{"compound": "fluorinated (-111) surface of monoclinic HfO₂ with 18.3 F atoms per nm²", "system": "reaction Hf(C2H5)2* + 2 F* → Hf vacancy + HfF2(C2H5)2(g) at a top Hf atom (originally bonded to already come out onto the surface, 6.3 Å from its site, and has 6 F), restructured surface, 1.31 nm² supercell", "method": "r2SCAN+rVV10", "remark": "not checked against measurements; the surface has many rebuilt forms, and lower ones may exist; the surface is metastable, as it has a lower form", "energy required for desorption of the etch product [eV]": 2.78}
{"compound": "SiO₂/Si₀.₇₅Ge₀.₂₅(001) interface with the Si₀.₇₅Ge₀.₂₅ strained to Si", "system": "Si dangling bond (backed by two Si and one Ge, a centre of the Pb family) near the interface, 0.9 Å into the Si0.75Ge0.25 from interface 1, total charge 0, reaction: Si• + H2 → Si-H + H", "method": "HISS", "remark": "one path at one site in one model; the released atom ends up bonded, not free; the same calculation in HSE06 missed its lab check", "energy of the initial state with respect to the neutral dangling bond plus free H₂ [eV]": 0.09, "ΔE_TS vs. DB⁰ + H₂(g) [eV]": 1.16, "ΔE_rxn (separated reactants → separated products) [eV]": 1.02}
{"compound": "amorphous Si3N4 with 4.3 NH2 and 4.3 NH per nm²", "system": "reaction [C5H7O2]* + Hf(OiPr)4 → OiPr* + [C5H7O2]Hf(OiPr)3 (Hf(OiPr)4 = tetraisopropoxohafnium) at a full inhibitor layer of acetylacetone (enol) (bound by Hacac + NH2* → C5H7O2* + NH3; 3.4 per nm²), less one molecule per cell,, 1.16 nm² cell, gas at 10 Pa", "method": "transition-state theory on r2SCAN+rVV10", "remark": "not checked against measurements; crowded by its periodic images; its edge-sharing tetrahedra may be unusually reactive; one patch of a glass that a learned potential made; the slab has a lower form; with estimated vibrations", "base-10 logarithm of the per-site net rate in s⁻¹ at 150 °C, assuming no competing reactions": -26.3, "base-10 logarithm of the per-site net rate in s⁻¹ at 250 °C, assuming no competing reactions": -22.4, "base-10 logarithm of the per-site net rate in s⁻¹ at 350 °C, assuming no competing reactions": -19.8}
{"compound": "amorphous InGaZnO4 of low density (5.24 g/cm³)", "system": "O atom (bonded to 2 In and 2 Zn; 3.39 Å from the defect) at interstitial H (charge +1; as a hydroxyl; nearest metals Ga at 2.5 Å, Ga at 2.6 Å, Zn at 2.6 Å, In at 2.7 Å and Ga at 2.9 Å)", "method": "r²SCAN", "remark": "not checked against measurements; a learned potential made the glass; without the cell's charged background, about 0.2 eV higher per unit of positive charge; with the core hole its sign may differ", "initial-state chemical shift of the O 1s binding energy from its mean in the defect-free film [eV]": -0.33, "O 1s binding energy shift in the initial-state approximation, relative to the same atom without the defect [eV]": -0.03}
{"compound": "SiHCH₂CHCH₂ adsorbed on Ni-terminated δ-Ni₂Si(100) (axes b < a < c)", "method": "rev-vdW-DF2", "net atoms-in-molecules (AIM) charge of the adsorbate [e]": 0.13, "adsorption-induced work function change at a coverage of one adsorbate per 1.05 nm² [eV]": -0.50, "harmonic ν_max of the adsorbate [1/cm]": 3098}
{"compound": "Nb on W's site beside a vacancy of S in free-standing monolayer 2H-WS2", "method": "rev-vdW-DF2", "remark": "not checked against measurements", "formation energy when neutral (from bcc Nb, bcc W and α-S) [eV]": 2.41}
{"compound": "Ge–Si bond cleavage in Ge(OH)₂F-SiH₃ (a cluster model of SiGe) by F⁻ in aqueous solution", "system": "plus 3 explicit H2O, etchant conc. 1 M, proceeding associatively", "method": "PBE0-D3(BJ)/SMD//B3LYP-D4", "remark": "this method missed its lab check", "reactant-complex free energy at 25 °C, referenced to the free reactants [kJ mol⁻¹]": 18.4, "relative Gibbs energy of intermediate 1 (adduct, 25 °C, separated reactants = 0) [kJ mol⁻¹]": 9.6, "Gibbs energy of the Ge–Si cleavage transition state (TS2) at 25 °C measured from the reactants at infinite separation [kJ mol⁻¹]": 151.4, "G_rel of intermediate 2 after bond scission and attachment of a new group to the center (25 °C, reference: separated reactants) [kJ mol⁻¹]": 143.1, "relative Gibbs energy of the post-reaction complex (25 °C, separated reactants as zero) [kJ mol⁻¹]": -6.5}
{"compound": "wurtzite AlN with Sb on 33.3% of the cation sites", "system": "stress-free, one quasi-random Al32Sb16N48 cell, single domain", "method": "GGA-PBEsol", "remark": "the same calculation in r2SCAN+rVV10 missed its lab check; the gap is narrow, which makes responses unsure", "piezo coefficient d31 [pm/V]": -0.4, "piezo coefficient d15 [pm/V]": 1.1}
{"compound": "ferroelectric LiTaO3", "space_group": "R3c", "system": "interstitial N", "method": "HSE", "remark": "a lower state may be missing; the host's gap is unsure; this method missed its lab check", "(1-/3-) transition level above the valence band [eV]": 4.25, "(1-/3-) transition level below the conduction band [eV]": 1.23}
{"compound": "wurtzite-structure AlN with 33.3% of its cation sites occupied by Sc", "system": "(0001) epitaxial film, -2% biaxial strain, alloy modeled by one Al₃₂Sc₁₆N₄₈ SQS, polarization reversal of 48 formula units along the lowest path found without constraints", "method": "r2SCAN+rVV10", "remark": "not checked against measurements", "switching barrier E_b [meV per formula unit]": 70.1}
{"compound": "bare Rh(111)", "system": "Si atom (in C2H6Si; bonded to 2 C, and to 3 Rh of the surface) of reacted SiMe3Cl (split into C2H6Si (on Rh), CH3 (on Rh) and Cl (on Rh)), coverage 1.01 per nm²", "method": "r2SCAN ΔSCF on r2SCAN+rVV10 geometries", "remark": "its lab check passed, but had no case like this; other products may be lower", "Si 2p3/2 core-level binding energy (CLBE, Fermi-level reference, aligned to one measured peak) [eV]": 99.23}
{"compound": "aqueous cleavage of the Si-O bond of Si(OH)-O at a corner of the prism Si6O9, on the edge between its two triangles, whose other corners bear H (a cluster model of SiO2) by acid hydrolysis with H3O⁺", "system": "plus 3 explicit H2O, etchant conc. 1 M, proceeding associatively", "method": "PBE0-D3(BJ)/SMD//B3LYP-D4", "remark": "this method missed its lab check; the change with temperature is unreliable; probably too high, as the hydronium must stay beside the bond", "common logarithm of the transition-state theory (TST) rate per bond per second in 1 molar etchant at 80 °C": -3.5, "common logarithm of the transition-state theory (TST) rate per bond per second in 1 molar etchant at 160 °C": -2.1}
{"compound": "short-circuited W(110)/Pca2_1-Hf₀.₅Zr₀.₅O₂(001)/W(110) heterostructure", "system": "thickness: 8 cation planes, alloy: ordered, electrodes: bcc W strained to the film, model: abrupt, single-domain, P reference: cubic fluorite, top interface: 100% La on the outermost cation sites and 1/2 O removed per site, P direction: bottom to top", "method": "LDA on r2SCAN+rVV10 geometries", "remark": "not checked against measurements", "shift in the top-electrode electron injection barrier, referenced to the stoichiometric interface [eV]": -0.31}
{"compound": "amorphous In-Ga-Zn oxide (In:Ga:Zn = 2:1:1)", "system": "O atom (bonded to 4 In; 3.28 Å from the defect) at interstitial H (charge +1; as a hydroxyl; nearest metals Zn at 2.5 Å, Ga at 2.5 Å, In at 2.6 Å, Ga at 2.7 Å and In at 2.8 Å)", "method": "r²SCAN", "remark": "not checked against measurements; a learned potential made the glass; without the cell's charged background, about 0.2 eV higher per unit of positive charge; with the core hole its sign may differ", "initial-state chemical shift of the O 1s binding energy from its mean in the defect-free film [eV]": -0.08, "O 1s binding energy shift in the initial-state approximation, relative to the same atom without the defect [eV]": 0.04}
{"compound": "clean Cu(111) surface", "system": "reaction Ru(tmm)(CO)3 → Ru(tmm)(CO)2* + CO* (Ru(tmm)(CO)3 = tricarbonyl(trimethylenemethane)ruthenium) at a full inhibitor layer of trichloro(propyl)silane (bound by Si(nPr)Cl3 → SiC3H7Cl2* + Cl*; 2.0 per nm²), less one molecule per cell,, simulation cell cross-section 1.48 nm²", "method": "r2SCAN+rVV10", "remark": "the inhibitors move aside, over an unknown barrier", "Bader charge on the reacting Cu atom in the transition state [e]": 0.13, "Bader charge on the reacting Ru atom in the transition state [e]": 0.63, "Bader charge on the reacting C atom in the transition state [e]": 0.73}
{"compound": "hydroxylated monoclinic HfO2(-111), with 2.3 terminal OH and 2.3 bridging OH per nm²", "system": "Cl atom (bonded to Ta, and to Hf of the surface; Cl-Ta 2.53 Å, Cl-surface Hf 2.89 Å) of intact adsorbed TaCl5, coverage 0.76 per nm²", "method": "r2SCAN ΔSCF on r2SCAN+rVV10 geometries", "remark": "its lab check passed, but had no case like this; a bond of the surface opens", "binding energy E_b of the chlorine 2p3/2 level with respect to the vacuum level of the surface without adsorbates (calibrated to one measured line) [eV]": 203.80}
{"compound": "a shorted capacitor of wurtzite Al0.75Y0.25N (0001) between Cu(111) electrodes", "system": "8 cation planes thick, ordered alloy with zigzag chains of the rarer cation, fcc Cu strained to fit the film, abrupt single-domain model, at the interface that the polarization points away from", "method": "r2SCAN+rVV10", "remark": "not checked against measurements", "areal density of Y(film)–Cu(electrode) contacts [per nm²]": 10.7, "smallest interatomic separation between film-side Y and electrode-side Cu [Å]": 2.86, "mean interfacial bond length between film Y and electrode Cu [Å]": 3.13}
{"compound": "diamond cubic silicon", "system": "Ar at an interstitial site, neutral charge state", "method": "GGA-PBEsol", "isotropic on-site force constant of Ar [eV/Å²]": 10.0}
{"compound": "trigonal tellurium", "space_group": "P3₁21, #152", "system": "As at an interstitial site", "method": "HSE", "remark": "a lower state may be missing; a further charge may be stable; this method missed its lab check", "lowest thermodynamically stable charge state [e]": -1}
{"compound": "aniline adsorbed on chlorinated rutile TiO2(110), with 2.6 terminal Cl and 2.6 bridging Cl per nm²", "system": "intact molecule, surface coverage 0.87 nm^-2", "method": "rev-vdW-DF2//r2SCAN+rVV10", "remark": "not checked against measurements; depends on the slab's thickness", "E_slab+ads − E_slab − E_ads,free [eV]": -1.48}
{"compound": "adsorbed Cu monomer on a pseudomorphic Ag double layer on Mo(110)", "method": "RPBE", "remark": "not checked against measurements; the added element's arrangement is assumed", "activation barrier for atomic exchange between the adatom and the surface layer [eV]": 0.391}
{"compound": "wurtzite Al₀.₆₇Sc₀.₃₃N(0001) film sandwiched between two Pt(111) electrodes under short-circuit boundary conditions", "system": "8 cation planes thick, ordered alloy with zigzag chains of the rarer cation, fcc Pt strained to fit the film, abrupt single-domain model, with Si in place of all the outermost cations at its top interface, polarized toward the top interface", "method": "LDA on r2SCAN+rVV10 geometries", "remark": "not checked against measurements; an electrode reconstructed", "shift in the top-electrode electron injection barrier, referenced to the stoichiometric interface [eV]": 0.21}
{"compound": "SiH₃Cl* on NiSi(010) (Ni/Si termination, cell with b < a < c)", "method": "rev-vdW-DF2", "remark": "some starts fell apart, so it may be short-lived", "change in zero-point energy upon adsorption [eV]": 0, "net atoms-in-molecules (AIM) charge of the adsorbate [e]": -0.11, "adsorption-induced work function change at a coverage of one adsorbate per 1.16 nm² [eV]": 0.03, "harmonic ν_max of the adsorbate [1/cm]": 2171}
{"compound": "gas-phase reaction VH4 → VH3 + H", "method": "a collision-limit estimate on CCSD(T)//PBE0-D3(BJ)", "remark": "not checked against measurements; a large T1 diagnostic", "log10 k_∞ (s⁻¹), upper bound, 200 °C": -3.2, "log10 k_∞ (s⁻¹), upper bound, 300 °C": 0.1, "log10 k_∞ (s⁻¹), upper bound, 400 °C": 2.5}
{"compound": "the gas-phase ligand exchange Rh(CH2CHCHCH2)Cp + Al(CH3)3 → Rh(CH2CHCHCH2)(CH3) + Al(CH3)2Cp", "method": "PBE0-D3(BJ)//ωB97X-D3(BJ)", "remark": "not checked against measurements", "heat of reaction ΔH at 298 K [kJ mol⁻¹]": 181.6}
{"compound": "BCl3 adsorbed on Ru(0001)", "method": "detailed balance with unit sticking on r2SCAN+rVV10//rev-vdW-DF2", "remark": "the same calculation in rev-vdW-DF2 missed its lab check on binding energies", "log10(k_d/s⁻¹) for desorption at 200 °C": -4.9, "log10(k_d/s⁻¹) for desorption at 300 °C": -1.3, "log10(k_d/s⁻¹) for desorption at 400 °C": 1.2}
{"compound": "amorphous Ga₂O₃", "system": "O atom (bonded to 3 Ga; to 2 Ga without the defect; 3.04 Å from the defect) at an O vacancy (charge 0; the missing O was bonded to 3 Ga; nearest metals Ga at 1.7 Å, Ga at 1.9 Å, Ga at 3.1 Å, Ga at 3.2 Å and Ga at 3.7 Å)", "method": "r²SCAN", "remark": "such values missed their lab check; a learned potential made the glass; includes a lasting rearrangement of the glass", "¹⁷O QCC (C_Q) [MHz]": -5.20, "asymmetry parameter of the nuclear quadrupole interaction": 0.88}
{"compound": "gas-phase electron-impact dissociative ionization SnHF₂ + e⁻ → H⁺ + SnF₂ + 2e⁻", "method": "ωB97M-V//ωB97X-D3(BJ)", "remark": "not checked against measurements", "0 K thermochemical threshold energy [eV]": 14.26}
{"compound": "HfO₂/SiO₂ dielectric stack on the (001) surface of Si₀.₅Ge₀.₅ constrained in plane to the Si lattice constant", "system": "Si atom (bonded to 4 Si at 2.34 to 2.37 Å; 1.9 Å into the Si0.5Ge0.5 from the Si0.5Ge0.5/SiO2 interface at the channel's upper face) in a stack", "method": "HSE", "remark": "one small model of the interface; the alloy is an ordered stand-in", "net charge on Si from ground-state IAO population analysis [e]": -0.10}
{"compound": "gaseous [SiMe2]2", "method": "PBE0-D3(BJ)", "coordination bond length Si-C, central atom to ligand [Å]": 1.875, "intrinsic atomic orbital (IAO) charge of the central Si atom [e]": 0.49, "q_Bader(Si), central atom [e]": 1.91, "through-space distance between the two central atoms [Å]": 2.141}
{"compound": "amorphous phase of In-Ga-Zn-O with 1:1:2 cation stoichiometry", "system": "Zn atom (neighbours O at 1.92, 1.94 and 1.96 Å; nearest metal Zn at 2.75 Å; 1.72 Å from the defect) at an O vacancy (charge +1; the missing O was bonded to 2 In and 2 Zn; nearest metals Zn at 1.7 Å, In at 2.3 Å, In at 2.8 Å, Zn at 3.1 Å and Ga at 3.1 Å)", "method": "HSE06 on r2SCAN geometries", "remark": "not checked against measurements; a learned potential made the glass; it may ionize in a larger cell; the isotropic part lacks core polarization; this form is never the stable one in HSE06", "A_iso(⁶⁷Zn) [MHz]": 191, "principal value of A(⁶⁷Zn) with the smallest magnitude [MHz]": 181, "principal ⁶⁷Zn HFCC (middle in magnitude) [MHz]": 183, "largest-magnitude principal value of the ⁶⁷Zn hyperfine tensor [MHz]": 208}
{"compound": "amorphous In-Ga-Zn oxide (In:Ga:Zn = 3:2:1)", "system": "Zn atom (bonded to 4 O; 3.06 Å from the defect) at an O vacancy holding two H (charge 0; as two H on metals; the missing O was bonded to 2 In, 1 Ga and 1 Zn; nearest metals Zn at 1.9 Å, Ga at 2.1 Å, In at 2.5 Å, In at 3.1 Å and In at 3.6 Å)", "method": "LAK on r2SCAN geometries", "remark": "such values missed their lab check; a learned potential made the glass", "C_Q(⁶⁷Zn) [MHz]": 34.5}